First-principles data

CaMgAgGa (F-43m) by DFT-r2SCAN -> Ca 3d partial density of states at the Fermi level per eV per Ca atom 0.59, Ag 4d partial density of states at the Fermi level per eV per Ag atom 0.072, Ga 4s partial density of states at the Fermi level per eV per Ga atom 0.022, Ga 4p partial density of states at the Fermi level per eV per Ga atom 0.86